Computed values

tetragonal LaAgSi (space group I41md), biaxially strained by -1.2% in the (001) plane by HSE => electronic DOS in a window of about ±0.2 eV centered on the Fermi energy 0.518 states/eV per atom, ΔE vs. the undeformed cell 3.294 meV atom⁻¹, average in-plane normal stress (+ tensile, − compressive) -1.922 GPa
tetragonal YFe2Ga2C (space group P4/mmm), +3% biaxial (001) strain at constant perpendicular cell length by LDA => electronic DOS in a window of about ±0.2 eV centered on the Fermi energy 0.818 states/eV per atom, ΔE vs. the undeformed cell 33.24 meV atom⁻¹, average in-plane normal stress (+ tensile, − compressive) 12.67 GPa
ScTiCu4SiAl (space group P4/mmm) by HISS => electronic DOS in a window of about ±0.2 eV centered on the Fermi energy 0.261 states/eV per atom
orthorhombic Ti3Ru4Cu (space group Pmmm) by WC => electronic DOS in a window of about ±0.2 eV centered on the Fermi energy 0.681 states/eV per atom
rhombohedral ordered NiSe0.25Te0.75 (space group R3m) by LDA => electronic DOS in a window of about ±0.2 eV centered on the Fermi energy 0.911 states/eV per atom
cubic LiAg2Si (space group Fm-3m), lattice parameters set to LiCu2Si values by AM05 => electronic DOS in a window of about ±0.2 eV centered on the Fermi energy 0.191 states/eV per atom, mean Fermi speed 12.48 10⁵ m/s
MgTiRuIr (space group F-43m), +2% biaxial strain in the (111) plane, other dimensions held by r²SCAN+rVV10 => electronic DOS in a window of about ±0.2 eV centered on the Fermi energy 0.673 states/eV per atom, mean Fermi speed 4.597 10⁵ m/s, ΔE vs. the undeformed cell 15.70 meV atom⁻¹, average in-plane normal stress (+ tensile, − compressive) 8.392 GPa
tetragonal Y2HfO3 (space group I4/mmm) by GGA-PBEsol => electronic DOS in a window of about ±0.2 eV centered on the Fermi energy 0.440 states/eV per atom, Voigt–Reuss–Hill shear modulus 49.20 GPa, polycrystalline Young's modulus (Hill) 134.0 GPa, C11 229.4 GPa, C12 193.2 GPa, C13 72.69 GPa
cubic ScTi3N4 (space group Pm-3m) by HISS => electronic DOS in a window of about ±0.2 eV centered on the Fermi energy 0.273 states/eV per atom
orthorhombic Ti3Ru4Pt (space group Pmmm) by HSE => electronic DOS in a window of about ±0.2 eV centered on the Fermi energy 0.447 states/eV per atom
rhombohedral CsCu4P3 (space group R-3m) by SCAN+rVV10 => electronic DOS in a window of about ±0.2 eV centered on the Fermi energy 0.439 states/eV per atom
orthorhombic HfAu4Ga (space group Cmmm) by r²SCAN => electronic DOS in a window of about ±0.2 eV centered on the Fermi energy 0.235 states/eV per atom, direction-averaged Drude plasma frequency 4.511 eV, mean ρ_0 × λ over crystal directions 20.78 10⁻¹⁶ Ω m²